{"formula": "intermetallic Y₄AgZn(101)", "sg": "P4/mmm", "case": "10.2 Å film", "xc": "vdW-DF3-opt2", "work function φ [eV]": 3.2}
{"formula": "Sc₂Ni₆B (scandium nickel boride)", "sg": "Fm3̄m", "case": "(111) surface, 8.6 Å film", "xc": "LDA", "work function φ [eV]": 4.6}
{"formula": "intermetallic ZrNiGa(101̄0)", "sg": "P6̄2m", "case": "17.7 Å film", "xc": "HSE", "work function φ [eV]": 3.8}
{"formula": "Mo₃S₂Se₄", "case": "As_S center (site 2 of 2) in a sheet, 16.7% As", "xc": "GGA-PBEsol", "remark": "doubtful", "work function φ [eV]": 5.3}
{"formula": "WMoCrC₃ (tungsten molybdenum chromium carbide)", "sg": "P3m1", "case": "(112̄0) surface, 5.7 Å film", "xc": "r²SCAN+rVV10", "work function φ [eV]": 4.5}
{"formula": "AuAg4Al", "sg": "Cmmm", "case": "(100) surface, 7.8 Å film", "xc": "HSE", "work function φ [eV]": 4.3}
{"formula": "CaCu₂As₂ (calcium copper arsenide)", "sg": "P3̄m1", "case": "(112̄0) surface, 8.0 Å film", "xc": "TASK", "work function φ [eV]": 4.0}
{"formula": "intermetallic Ta₅NbMo₆(001)", "sg": "Immm", "case": "13.5 Å film", "xc": "GGA-PBEsol", "work function φ [eV]": 4.7}
{"formula": "YScN₂ (yttrium scandium nitride)", "sg": "R3̄m", "case": "(101̄0) surface, 4.8 Å film", "xc": "GGA-PBEsol", "work function φ [eV]": 3.5}
{"formula": "intermetallic NbCo₄Al₅(110)", "sg": "P4/mmm", "case": "4.0 Å film", "xc": "r²SCAN", "work function φ [eV]": 4.6}
{"formula": "intermetallic Ba₂SrMg(110)", "sg": "P4mm", "case": "6.0 Å film", "xc": "r²SCAN", "work function φ [eV]": 2.4}
{"formula": "VW8", "sg": "I4/mmm", "case": "(100) surface, 18.8 Å film", "xc": "optB88-vdW", "work function φ [eV]": 3.8}
{"formula": "intermetallic TiMnRh₂(110)", "sg": "P4/mmm", "case": "8.7 Å film", "xc": "GGA-PBEsol", "work function φ [eV]": 4.6}
{"formula": "intermetallic MoNi₃(101̄0)", "sg": "P6₃/mmc", "case": "8.7 Å film", "xc": "LDA", "work function φ [eV]": 4.7}
{"formula": "CsRbPdSe₂ (cesium rubidium palladium selenide)", "sg": "Imm2", "case": "(100) surface, 15.3 Å film", "xc": "rev-vdW-DF2", "remark": "doubtful", "work function φ [eV]": 2.7}
{"formula": "SrPd₄Si₄ (strontium palladium silicide)", "sg": "I4/m", "case": "(101) surface, 8.0 Å film", "xc": "HISS", "work function φ [eV]": 4.5}
{"formula": "Y₂IrGe (yttrium iridium germanide)", "sg": "P2₁/m", "case": "(100) surface, 10.7 Å film", "xc": "r²SCAN", "work function φ [eV]": 3.6}
{"formula": "CoNi₂InSb (cobalt nickel indium antimonide)", "sg": "P6̄m2", "case": "(112̄0) surface, 6.2 Å film", "xc": "r²SCAN+rVV10", "work function φ [eV]": 4.6}
{"formula": "intermetallic Ca₂Ir₂In(100)", "sg": "P4/mbm", "case": "6.9 Å film", "xc": "LDA", "work function φ [eV]": 2.5}
{"formula": "intermetallic BaPtGa₃", "case": "(100) surface slab, about 11 Å thick, with In for the outermost Ga", "xc": "HSE12s", "work function φ [eV]": 3.6}
{"formula": "intermetallic Zr₂Ag₃(110)", "sg": "I4/mmm", "case": "9.5 Å film", "xc": "HSE", "work function φ [eV]": 4.0}
{"formula": "CeCoSb₂ (cerium cobalt antimonide)", "sg": "P4/nmm", "case": "(101) surface, 11.8 Å film", "xc": "GGA-PBEsol", "work function φ [eV]": 4.4}
{"formula": "LaIrGe (lanthanum iridium germanide)", "case": "(001) surface slab, about 10 Å thick (on the ordered crystal's own axes), with Y for the outermost La", "xc": "r²SCAN", "work function φ [eV]": 3.9}
{"formula": "CoPdP (cobalt palladium phosphide)", "sg": "P4/nmm", "case": "(100) surface, 7.1 Å film", "xc": "r²SCAN", "work function φ [eV]": 4.8}
{"formula": "intermetallic Au₆AgIn₂", "case": "(100) surface slab, about 9 Å thick", "xc": "HSE", "work function φ [eV]": 4.4}
{"formula": "Ti2Ta5", "sg": "I4/mmm", "case": "(100) surface, 4.9 Å film", "xc": "r²SCAN", "work function φ [eV]": 3.6}
{"formula": "LiZrSe2", "sg": "P-3m1", "case": "(10-10) surface, 9.6 Å film", "xc": "r²SCAN+SOC", "work function φ [eV]": 4.5}
{"formula": "PtNi3", "sg": "R-3m", "case": "(10-10) surface, 6.0 Å film", "xc": "HISS", "work function φ [eV]": 4.5}
{"formula": "Ta₄ZnGaC₂ (tantalum zinc gallium carbide)", "sg": "P6̄m2", "case": "(112̄0) surface, 4.6 Å film", "xc": "r²SCAN+SOC", "work function φ [eV]": 3.8}
{"formula": "UMoC₂ (uranium molybdenum carbide)", "sg": "Pnma", "case": "(001) surface, 11.0 Å film", "xc": "rVV10", "work function φ [eV]": 4.9}
{"formula": "Ti5WZn2", "sg": "I4/mmm", "case": "(100) surface, 6.8 Å film", "xc": "r²SCAN", "work function φ [eV]": 4.3}
{"formula": "Zr₈C₃N₂(110)", "sg": "C2/m", "case": "5.6 Å film", "xc": "HISS", "work function φ [eV]": 3.2}